- hydroxylated α-Al2O3(0001), with 15.3 bridging OH per nm², surface Al atom (bonded to 5 O, and to S of the adsorbate; 0.8 Å below the adsorbate-free surface's top heavy atom) beside the adsorbed product of the step OH* + EtSH → SEt* + H2O, coverage 0.73 per nm²: HSE06 ΔSCF on r²SCAN+rVV10 geometries (remark: its lab check passed, but had no case like this; the product may have lower forms) ΔE_B(Al 2p3/2) relative to the substrate line 0.22 eV